Compound & Case & Functional & Remark & net GPC (Rh, 400 °C) [atoms/nm²] \\
\hline
thermal atomic layer deposition of rhodium on Rh(111) from alternating pulses of Rh(hfac)(CO)$_{2}$ and CH$_{3}$CH$_{2}$OH & doses: 10 Pa for 2 s then 100 Pa for 10 s, with 5 s purges, hfac: hexafluoroacetylacetonate & a mean-field microkinetic model on rev-vdW-DF2 (worse than guessing on published processes) & this model missed its lab check; the model has no sink for the precursor's carbon, so any that stays limits growth; no growth of Rh, with solid C favoured; that may be false, as this functional puts deposition too far uphill; not yet steady & 0.00 \\